First-principles data

When aqueous [Au(C2H3O2)2]⁻ (linear, singlet, ligand bound by 2 carboxyl O; ligand, in any protonation state: acetate) is calculated with B3LYP-D4/C-PCM with no outer waters, the highest harmonic vibrational frequency is 3164 1/cm.

We ran r²SCAN on a Bi dopant on an Al site in PtAl2 [Fm-3m] (remark: not checked against measurements) and found that its defect formation energy of dissolved Bi, chemical potentials fixed by bulk Bi and bulk Al is 2.00 eV.

We ran B2GP-PLYP-D3(BJ)//ωB97X-D3(BJ) on gaseous BCl2(hfac) (name: dichloro(hexafluoroacetylacetonato)borane) (remark: not checked against measurements) and found that its vertical ionization potential is 10.91 eV, its first adiabatic ionization energy is 10.09 eV, its EA (vertical) is 2.35 eV, its EA (adiabatic) is 2.93 eV and its negative-ion vertical detachment energy is 3.40 eV.

When the recoil ejection of Ga(OH2) from the surface of HCl-modified a-InGaZnO4 (12.0 HCl per nm² added to the bare surface) (outward-normal kick to Ga(OH2) (4× Ga-O surface bonds, Ga at −6.90 Å relative to the highest atom), 1.16 nm² cell area, 0 K, one trajectory, 20.41 eV recoil, fragment comprising the kicked atoms and ligands that remained bound to them, less any that dissociated) is calculated with r2SCAN molecular dynamics (remark: may be off, as the trajectory didn't conserve energy well; a learned potential made the glass), the height of the departing fragment above its starting position at 78.57 fs is 3.53 Å, the height of the departing fragment above its starting position at 95.56 fs is 4.01 Å, the height of the departing fragment above its starting position at 122.76 fs is 4.50 Å, the height of the departing fragment above its starting position at 147.21 fs is 5.01 Å, the height of the departing fragment above its starting position at 165.12 fs is 5.53 Å and the height of the departing fragment above its starting position at 180.3 fs is 6.00 Å.

When the reaction Cu(PMe3)* + Br* → Cu vacancy + CuBr(PMe3)(g) at a top Cu atom (originally bonded to 3 Br) on CuBr(110) (1.78 nm^2 surface supercell) is calculated with ωB97M-V//r2SCAN+rVV10 (remark: not checked against measurements; the whole slab distorted, so it may not be the real surface), the etch product desorption energy is 2.09 eV.

We ran r2SCAN + harmonic transition-state theory on a carbon dangling bond with three silicon back bonds near the interface between SiO2 and the polar surfaces of 4H-SiC (0.8 Å into the 4H-SiC from interface 2, the C face, (000-1), of 4H-SiC against SiO2, total charge 0, reaction: C-H → bare C + H on a nearby anion) (remark: one path at one site in one model; only H's modes are counted; no tunnelling; the same calculation in HSE06 missed its lab check) and found that its forward H/D kinetic isotope effect at 125 °C is 1.3 and its forward H/D kinetic isotope effect at 400 °C is 1.3.

When HCOOH* dissociation to HCO* + OH* on Ru(0001) with 1.9 chd/nm² preadsorbed (1.59 nm² cell, chd: 1,3-cyclohexadiene) is calculated with optB88-vdW//rev-vdW-DF2 (remark: not checked against measurements; an adsorbed state may be short-lived), the reaction energy at infinite separation of the adsorbed species is -0.54 eV.

We ran DD-PBE0 on HSE06 geometries on a Ru dopant on a Ti site in rutile TiO2 [P42/mnm] (charge state +2, total spin 1, approximate point group C2) and found that its sum of O atomic spin populations is 0.65 electrons, its sum of Ru atomic spin populations is 1.30 electrons and its sum of Ti atomic spin populations is 0.05 electrons.

We ran HSE06 on a Be–Be defect pair (Be_Si–Be_Si) in 4H-SiC (energetically preferred configuration in each charge state) (remark: not checked against measurements) and found that its relaxation volume in charge state 0 is -0.5 Å3, its formation energy sensitivity to equibiaxial tensile strain in the (001) plane for the defect with charge 0, ∂E_form/∂ε is 89 meV/%, its minimum ∂E_form/∂ε over orientations, uniaxial tension along [100] with lateral relaxation, charge state 0 is 4 meV/% and its dE_f/dε for uniaxial stress ∥ [100] (ε > 0 in tension, q = 0, max. over orientations) is 65 meV/%.

We ran RPBE//r2SCAN+rVV10 on the reaction PH3(g) + Cl* → PH2* + HCl(g) (exchange with a surface group; the two bonds swap partners) at a surface Sn atom next to Ge on Cl-covered Ge(001)-2×1 (periodic surface cell, 2.56 nm²) (remark: not checked against measurements) and found that its energy barrier measured from the adsorbed state is 0.92 eV, its ΔE‡ measured from the infinitely separated reactants is 1.34 eV, its energy barrier of the reverse surface reaction, from adsorbed products is 0.46 eV and its overall activation energy, largest rise from any state to a later one, with desorption included is 1.34 eV.

We ran r²SCAN on Ga diffusion by exchange with a vacancy in TaB2 [P6/mmm] (Ta-site substitutional–vacancy pair, vacancy also on the Ta site) (remark: this method missed its lab check; the ideal crystal is unstable in this method) and found that its Q at fixed vacancy concentration is 4.18 eV.

We ran PW6B95-D3(BJ)//ωB97X-D3(BJ) on the gas-phase oxidative addition RhH(PF3)3 + SiH4 → RhH2(SiH3)(PF3)3 (remark: the same calculation in ωB97M-V missed its lab check on activation energies; a far lower saddle may exist) and found that its TS enthalpy at 298 K relative to separated reactants (singlet pathway, step 2 of 2) is -34.8 kJ/mol.